Relaxed structures from a DFT study of interstitial N at the C core of the Lomer edge dislocation in SiC (F-43m)

They can include metastable forms and reference structures, such as a clean host or a free molecule. Learned potentials proposed many of the starting structures, and made any amorphous part.

The defect in the dipole's cell (C280NSi280, charge -1), relaxed in r2SCAN:
561
Lattice="15.3561 -15.482 -1.5404 15.3562 15.482 1.5401 0 0 12.3218" pbc="T T T"
Si 15.334 -13.806 0
C 16.984 -12.717 0
C 13.945 -12.629 0
Si 15.75 -9.394 -0.001
Si 18.827 -9.444 -0.002
Si 12.739 -9.319 -0.001
Si 9.728 -9.212 0
C 20.424 -8.362 -0.003
C 14.276 -8.264 -0.001
C 17.312 -8.305 -0.001
C 8.186 -8.198 0
C 11.269 -8.209 0
Si 6.648 -5.165 0
Si 9.722 -5.165 0
Si 12.728 -5.075 -0.001
Si 15.72 -4.993 -0.001
Si 18.799 -4.961 -0.005
Si 21.929 -4.921 -0.017
Si 25.09 -4.876 0.013
C 8.185 -4.178 0
C 5.179 -4.06 0
C 11.191 -4.06 0
C 14.153 -3.908 0
C 17.195 -3.865 -0.001
C 20.3 -3.812 -0.003
C 23.464 -3.764 -0.011
C 26.745 -3.791 0.008
Si 7.039 -1.04 0
Si 9.336 -1.04 0
Si 4.186 -0.675 0
Si 12.192 -0.676 0
Si 1.143 -0.575 0
Si 15.24 -0.582 0
Si 18.343 -0.516 0.001
Si 28.766 -0.489 -0.005
Si 21.553 -0.394 0.017
Si 25.651 -0.285 -0.014
C 15.097 -14.889 1.541
Si 14.088 -11.552 1.543
Si 17.131 -11.626 1.541
C 18.763 -10.56 1.54
C 15.674 -10.481 1.541
C 12.683 -10.369 1.541
Si 8.185 -7.187 1.54
Si 11.269 -7.19 1.54
Si 14.282 -7.198 1.54
Si 17.317 -7.197 1.54
Si 20.421 -7.216 1.54
Si 23.531 -7.211 1.54
C 6.639 -6.178 1.54
C 9.731 -6.178 1.54
C 12.772 -6.12 1.54
C 15.779 -6.085 1.54
C 18.852 -6.084 1.54
C 21.961 -6.061 1.54
Si 8.187 -3.176 1.54
Si 5.255 -3.018 1.54
Si 11.118 -3.018 1.54
Si 14.024 -2.823 1.54
Si 17.056 -2.762 1.54
Si 20.146 -2.685 1.54
Si 23.238 -2.642 1.54
Si 26.946 -2.646 1.54
C 6.774 -2.049 1.54
C 9.6 -2.05 1.54
C 3.942 -1.757 1.54
C 12.434 -1.758 1.54
C 15.438 -1.669 1.54
C 18.496 -1.616 1.54
C 28.605 -1.584 1.54
C 21.594 -1.533 1.54
N 24.29 -1.385 1.541
C 25.72 -1.272 1.54
Si 6.241 1.437 1.54
Si 10.137 1.437 1.54
Si 3.06 1.603 1.54
Si 13.323 1.599 1.54
Si 16.414 1.662 1.54
Si 19.44 1.751 1.54
Si 27.688 1.79 1.54
Si 22.272 2.065 1.54
Si 24.85 2.087 1.54
C 8.189 2.409 1.54
C 4.788 2.657 1.54
C 11.592 2.656 1.54
C 14.758 2.758 1.54
C 17.813 2.828 1.54
C 20.711 3.035 1.54
C 26.401 3.058 1.54
C 23.549 3.319 1.54
Si 6.62 5.944 1.539
Si 9.75 5.948 1.54
Si 12.9 6.042 1.54
Si 15.982 6.084 1.54
Si 18.994 6.157 1.54
Si 22.002 6.269 1.54
C 8.183 7.107 1.539
C 11.296 7.13 1.54
C 14.416 7.177 1.54
C 17.455 7.215 1.54
C 20.461 7.271 1.54
Si 18.996 10.408 1.54
Si 12.903 10.535 1.541
Si 15.999 10.494 1.54
C 14.52 11.625 1.542
C 17.57 11.576 1.54
Si 15.328 -13.807 3.083
C 16.981 -12.718 3.082
C 13.942 -12.626 3.092
Si 15.75 -9.393 3.082
Si 18.826 -9.444 3.082
Si 12.738 -9.318 3.082
Si 9.727 -9.211 3.081
C 20.424 -8.362 3.083
C 14.275 -8.263 3.081
C 17.311 -8.305 3.082
C 8.185 -8.197 3.08
C 11.268 -8.208 3.081
Si 6.647 -5.164 3.08
Si 9.722 -5.164 3.08
Si 12.728 -5.074 3.08
Si 15.72 -4.992 3.081
Si 18.799 -4.961 3.084
Si 21.929 -4.921 3.096
Si 25.09 -4.876 3.067
C 8.185 -4.178 3.08
C 5.178 -4.06 3.08
C 11.191 -4.06 3.08
C 14.153 -3.907 3.08
C 17.195 -3.865 3.08
C 20.3 -3.812 3.083
C 23.464 -3.764 3.09
C 26.745 -3.791 3.072
Si 7.039 -1.04 3.08
Si 9.336 -1.04 3.081
Si 4.186 -0.675 3.08
Si 12.192 -0.676 3.08
Si 1.143 -0.574 3.08
Si 15.24 -0.582 3.08
Si 18.343 -0.516 3.079
Si 28.766 -0.489 3.085
Si 21.553 -0.394 3.063
Si 25.651 -0.285 3.094
C 5.904 0.379 3.08
C 10.474 0.377 3.08
C 2.814 0.521 3.081
C 13.569 0.516 3.08
C 16.653 0.577 3.081
C 19.752 0.67 3.079
C 27.406 0.743 3.111
C 22.746 1.046 3.078
C 24.397 1.084 3.082
Si 8.188 3.579 3.08
Si 4.911 3.763 3.081
Si 11.465 3.763 3.08
Si 14.605 3.851 3.08
Si 17.657 3.914 3.08
Si 20.613 4.089 3.078
Si 26.485 4.102 3.082
Si 23.546 4.281 3.079
C 6.597 4.782 3.08
C 9.777 4.784 3.08
C 12.968 4.922 3.08
C 16.066 4.992 3.08
C 19.056 5.102 3.079
C 22.014 5.265 3.08
C 25.075 5.269 3.081
Si 11.289 8.282 3.08
Si 14.403 8.29 3.08
Si 17.443 8.284 3.08
Si 20.458 8.291 3.08
C 9.731 9.437 3.08
C 12.862 9.405 3.08
C 15.944 9.399 3.08
C 18.953 9.362 3.08
Si 14.673 12.736 3.08
Si 17.705 12.662 3.08
C 16.298 13.819 3.08
C 15.074 -14.899 4.62
Si 14.085 -11.551 4.626
Si 17.128 -11.627 4.622
C 18.762 -10.561 4.622
C 15.672 -10.48 4.625
C 12.681 -10.367 4.624
Si 8.185 -7.186 4.62
Si 11.269 -7.188 4.621
Si 14.284 -7.196 4.621
Si 17.32 -7.195 4.623
Si 20.424 -7.216 4.628
Si 23.537 -7.208 4.622
C 6.639 -6.178 4.621
C 9.731 -6.178 4.621
C 12.773 -6.119 4.621
C 15.781 -6.084 4.622
C 18.856 -6.084 4.625
C 21.964 -6.062 4.633
Si 8.186 -3.176 4.62
Si 5.25 -3.017 4.62
Si 11.122 -3.018 4.62
Si 14.036 -2.822 4.62
Si 17.09 -2.761 4.619
Si 20.248 -2.675 4.614
Si 26.829 -2.656 4.606
Si 23.536 -2.535 4.579
C 6.771 -2.049 4.62
C 9.602 -2.05 4.621
C 3.933 -1.758 4.62
C 12.441 -1.758 4.62
C 15.457 -1.67 4.62
C 18.55 -1.614 4.619
C 28.536 -1.602 4.616
C 21.764 -1.49 4.613
C 25.327 -1.47 4.596
Si 6.239 1.437 4.621
Si 10.138 1.436 4.621
Si 3.056 1.602 4.621
Si 13.324 1.599 4.621
Si 16.415 1.662 4.62
Si 19.439 1.751 4.617
Si 27.686 1.793 4.634
Si 22.263 2.069 4.611
Si 24.846 2.093 4.619
C 8.189 2.409 4.621
C 4.786 2.657 4.621
C 11.592 2.656 4.621
C 14.759 2.758 4.621
C 17.813 2.828 4.621
C 20.706 3.038 4.619
C 26.398 3.061 4.628
C 23.544 3.32 4.621
Si 6.62 5.944 4.622
Si 9.75 5.948 4.621
Si 12.9 6.042 4.621
Si 15.982 6.084 4.621
Si 18.994 6.157 4.62
Si 22.001 6.269 4.62
C 8.183 7.107 4.622
C 11.296 7.13 4.621
C 14.416 7.177 4.621
C 17.455 7.214 4.62
C 20.46 7.271 4.62
Si 18.996 10.408 4.621
Si 12.903 10.535 4.62
Si 15.999 10.494 4.62
C 14.52 11.625 4.618
C 17.57 11.576 4.62
Si 25.538 -0.368 6.15
Si 15.316 -13.815 6.161
C 16.973 -12.722 6.161
C 13.923 -12.643 6.161
Si 15.752 -9.391 6.162
Si 18.827 -9.444 6.163
Si 12.738 -9.315 6.161
Si 9.726 -9.208 6.161
C 20.427 -8.362 6.165
C 14.277 -8.261 6.161
C 17.314 -8.303 6.162
C 8.184 -8.196 6.161
C 11.268 -8.206 6.161
Si 6.647 -5.164 6.161
Si 9.723 -5.163 6.161
Si 12.732 -5.073 6.161
Si 15.729 -4.989 6.161
Si 18.819 -4.951 6.16
Si 21.966 -4.881 6.158
Si 25.117 -4.873 6.156
C 8.185 -4.178 6.161
C 5.177 -4.059 6.161
C 11.194 -4.06 6.161
C 14.16 -3.907 6.161
C 17.211 -3.862 6.16
C 20.335 -3.795 6.16
C 26.749 -3.786 6.156
C 23.543 -3.689 6.15
Si 7.037 -1.04 6.16
Si 9.336 -1.04 6.161
Si 4.178 -0.676 6.161
Si 12.195 -0.677 6.161
Si 1.127 -0.579 6.16
Si 15.248 -0.583 6.16
Si 18.355 -0.519 6.159
Si 28.734 -0.509 6.158
Si 21.556 -0.374 6.155
C 5.9 0.377 6.16
C 10.475 0.377 6.161
C 2.803 0.518 6.16
C 13.573 0.515 6.161
C 16.661 0.575 6.16
C 19.76 0.669 6.159
C 27.338 0.687 6.161
C 22.73 1.062 6.159
C 24.369 1.069 6.158
Si 8.188 3.579 6.161
Si 4.91 3.762 6.162
Si 11.466 3.763 6.161
Si 14.606 3.851 6.161
Si 17.657 3.914 6.16
Si 20.611 4.09 6.159
Si 26.482 4.105 6.164
Si 23.544 4.282 6.161
C 6.597 4.782 6.162
C 9.778 4.783 6.161
C 12.969 4.922 6.161
C 16.066 4.991 6.161
C 19.055 5.102 6.16
C 22.012 5.266 6.161
C 25.072 5.27 6.162
Si 11.29 8.284 6.16
Si 14.403 8.29 6.161
Si 17.443 8.284 6.161
Si 20.457 8.292 6.161
C 9.736 9.448 6.158
C 12.864 9.407 6.161
C 15.944 9.399 6.161
C 18.953 9.362 6.161
Si 14.636 12.729 6.158
Si 17.692 12.662 6.16
C 16.273 13.816 6.159
C 15.074 -14.899 7.702
Si 14.085 -11.551 7.695
Si 17.127 -11.629 7.699
C 18.761 -10.563 7.7
C 15.672 -10.481 7.697
C 12.681 -10.368 7.698
Si 8.185 -7.186 7.701
Si 11.27 -7.188 7.701
Si 14.287 -7.195 7.701
Si 17.326 -7.192 7.701
Si 20.435 -7.205 7.701
Si 23.544 -7.204 7.701
C 6.639 -6.178 7.701
C 9.732 -6.177 7.701
C 12.775 -6.118 7.701
C 15.786 -6.082 7.701
C 18.865 -6.077 7.701
C 21.987 -6.037 7.701
Si 8.186 -3.175 7.701
Si 5.249 -3.017 7.701
Si 11.123 -3.018 7.701
Si 14.039 -2.822 7.701
Si 17.095 -2.76 7.701
Si 20.257 -2.67 7.701
Si 26.83 -2.664 7.701
Si 23.546 -2.542 7.701
C 6.771 -2.049 7.701
C 9.602 -2.05 7.701
C 3.931 -1.758 7.701
C 12.443 -1.759 7.701
C 15.461 -1.671 7.701
C 18.556 -1.614 7.701
C 28.531 -1.606 7.701
C 21.77 -1.485 7.701
C 25.319 -1.478 7.701
Si 6.236 1.436 7.701
Si 10.139 1.436 7.701
Si 3.05 1.6 7.701
Si 13.326 1.598 7.701
Si 16.417 1.66 7.701
Si 19.441 1.751 7.701
Si 27.653 1.763 7.701
Si 22.259 2.076 7.701
Si 24.838 2.082 7.701
C 8.189 2.409 7.701
C 4.783 2.655 7.701
C 11.593 2.655 7.701
C 14.76 2.757 7.701
C 17.815 2.827 7.701
C 20.703 3.041 7.701
C 26.389 3.053 7.701
C 23.545 3.318 7.701
Si 6.622 5.945 7.702
Si 9.752 5.948 7.702
Si 12.901 6.042 7.701
Si 15.982 6.084 7.701
Si 18.994 6.157 7.701
Si 22.001 6.27 7.701
C 8.186 7.109 7.702
C 11.297 7.131 7.701
C 14.417 7.178 7.701
C 17.455 7.215 7.701
C 20.46 7.272 7.701
Si 18.995 10.409 7.701
Si 12.907 10.539 7.699
Si 15.997 10.495 7.7
C 14.517 11.625 7.7
C 17.568 11.576 7.701
Si 15.328 -13.808 9.239
C 16.98 -12.719 9.239
C 13.942 -12.627 9.23
Si 15.751 -9.393 9.238
Si 18.827 -9.445 9.238
Si 12.738 -9.318 9.239
Si 9.728 -9.21 9.241
C 20.427 -8.362 9.236
C 14.277 -8.263 9.24
C 17.313 -8.305 9.238
C 8.186 -8.197 9.241
C 11.269 -8.208 9.24
Si 6.647 -5.164 9.241
Si 9.723 -5.163 9.241
Si 12.732 -5.073 9.241
Si 15.729 -4.99 9.241
Si 18.819 -4.951 9.241
Si 21.966 -4.881 9.243
Si 25.117 -4.873 9.246
C 8.186 -4.178 9.241
C 5.177 -4.059 9.241
C 11.194 -4.06 9.241
C 14.16 -3.907 9.241
C 17.211 -3.862 9.241
C 20.335 -3.795 9.242
C 26.748 -3.786 9.246
Si 7.037 -1.04 9.241
Si 9.336 -1.04 9.241
Si 4.178 -0.677 9.241
Si 12.195 -0.677 9.241
Si 1.127 -0.579 9.242
Si 15.248 -0.583 9.241
Si 18.355 -0.519 9.242
Si 28.733 -0.509 9.243
Si 21.556 -0.374 9.247
C 5.9 0.377 9.241
C 10.475 0.377 9.241
C 2.803 0.517 9.241
C 13.573 0.515 9.241
C 16.661 0.575 9.241
C 19.76 0.668 9.242
C 27.338 0.687 9.241
C 22.73 1.062 9.243
C 24.369 1.069 9.243
Si 8.189 3.578 9.241
Si 4.91 3.761 9.241
Si 11.466 3.763 9.241
Si 14.606 3.851 9.241
Si 17.657 3.914 9.241
Si 20.612 4.09 9.243
Si 26.482 4.105 9.238
Si 23.544 4.282 9.241
C 6.598 4.781 9.241
C 9.778 4.783 9.241
C 12.969 4.922 9.241
C 16.066 4.991 9.241
C 19.055 5.102 9.242
C 22.012 5.265 9.241
C 25.072 5.27 9.24
Si 11.293 8.284 9.241
Si 14.403 8.292 9.241
Si 17.443 8.284 9.241
Si 20.457 8.292 9.241
C 12.864 9.41 9.241
C 15.943 9.4 9.241
C 18.953 9.362 9.241
C 9.742 9.45 9.241
Si 14.633 12.727 9.241
Si 17.689 12.662 9.241
C 16.269 13.815 9.241
C 23.543 -3.689 9.251
Si 25.538 -0.368 9.252
C 15.097 -14.89 10.78
Si 14.088 -11.552 10.778
Si 17.131 -11.627 10.78
C 18.764 -10.561 10.779
C 15.674 -10.481 10.779
C 12.683 -10.369 10.78
Si 8.185 -7.187 10.781
Si 11.269 -7.19 10.781
Si 14.284 -7.197 10.78
Si 17.32 -7.196 10.779
Si 20.424 -7.217 10.774
Si 23.537 -7.209 10.779
C 6.639 -6.178 10.781
C 9.731 -6.178 10.781
C 12.773 -6.12 10.781
C 15.781 -6.085 10.78
C 18.855 -6.085 10.777
C 21.964 -6.062 10.768
Si 8.186 -3.176 10.781
Si 5.25 -3.017 10.781
Si 11.122 -3.018 10.781
Si 14.036 -2.822 10.782
Si 17.09 -2.761 10.783
Si 20.248 -2.675 10.787
Si 26.829 -2.656 10.795
Si 23.536 -2.535 10.822
C 6.771 -2.049 10.781
C 9.602 -2.05 10.781
C 3.933 -1.758 10.782
C 12.441 -1.758 10.781
C 15.457 -1.671 10.782
C 18.55 -1.614 10.783
C 28.536 -1.602 10.786
C 21.764 -1.491 10.788
C 25.327 -1.47 10.805
Si 6.239 1.436 10.781
Si 10.138 1.436 10.781
Si 3.056 1.602 10.781
Si 13.324 1.599 10.781
Si 16.415 1.662 10.781
Si 19.439 1.751 10.785
Si 27.686 1.792 10.768
Si 22.263 2.069 10.79
Si 24.846 2.093 10.783
C 8.189 2.409 10.781
C 4.786 2.656 10.781
C 11.593 2.656 10.781
C 14.759 2.758 10.781
C 17.813 2.828 10.781
C 20.706 3.038 10.783
C 26.398 3.061 10.774
C 23.544 3.32 10.78
Si 6.622 5.945 10.78
Si 9.752 5.948 10.781
Si 12.901 6.042 10.781
Si 15.982 6.084 10.781
Si 18.994 6.157 10.782
Si 22.002 6.269 10.781
C 8.186 7.109 10.78
C 11.297 7.131 10.781
C 14.417 7.177 10.781
C 17.455 7.215 10.781
C 20.46 7.271 10.781
Si 18.995 10.409 10.781
Si 12.907 10.539 10.783
Si 15.997 10.495 10.782
C 14.517 11.625 10.783
C 17.568 11.576 10.782
C 5.905 0.379 12.321
C 10.474 0.378 12.322
C 2.814 0.52 12.321
C 13.569 0.516 12.321
C 16.653 0.577 12.321
C 19.752 0.67 12.322
C 27.406 0.743 12.29
C 22.745 1.045 12.324
C 24.397 1.084 12.32
Si 8.189 3.579 12.321
Si 4.912 3.763 12.321
Si 11.466 3.763 12.321
Si 14.606 3.851 12.321
Si 17.657 3.914 12.322
Si 20.614 4.089 12.323
Si 26.485 4.102 12.32
Si 23.546 4.281 12.322
C 6.598 4.782 12.32
C 9.778 4.783 12.321
C 12.969 4.922 12.321
C 16.066 4.992 12.321
C 19.056 5.102 12.322
C 22.014 5.265 12.321
C 25.075 5.269 12.321
Si 11.29 8.284 12.322
Si 14.403 8.29 12.321
Si 17.443 8.284 12.321
Si 20.458 8.291 12.321
C 9.736 9.448 12.324
C 12.864 9.407 12.321
C 15.944 9.399 12.321
C 18.954 9.362 12.321
Si 14.636 12.729 12.325
Si 17.692 12.662 12.322
C 16.273 13.816 12.323
